Calculated properties

Calculations on LiScBaSSe₂ [Cmcm] with HISS yield a mean atomic volume of 23.3 Å^3/atom. Calculations on Al₃Ru₂ [I4/mmm] (ε_[100] = -1%, uniaxial) with r²SCAN+rVV10+SOC yield a mean atomic volume of 13.4 Å^3/atom.